Computed values

binary-encounter-Bethe (BEB) theory on G0W0 levels//ωB97X-D3(BJ) gives gaseous Pd(allyl)(NH2) (name: (allyl)(amido)palladium) (remark: not checked against measurements) a Maxwellian electron-impact ionization rate coefficient at T_e = 2 eV of 9.5e-16 m³/s, a Maxwellian electron-impact ionization rate coefficient at T_e = 3 eV of 5.9e-15 m³/s, a Maxwellian electron-impact ionization rate coefficient at T_e = 5 eV of 3.1e-14 m³/s and a Maxwellian electron-impact ionization rate coefficient at T_e = 10 eV of 1.4e-13 m³/s.